{"formula": "La₂Sb₄O₈BrCl", "sg": "I4/mmm", "xc": "PBEsol", "mixing enthalpy with respect to P4/mmm LaSb₂O₄Cl and P4/mmm LaSb₂O₄Br [meV atom⁻¹]": 1.491}